DFT results

Ba₂BiLaO₆ [C2/m] | r²SCAN (remark: without LO-TO splitting) | top optical phonon 647 cm-1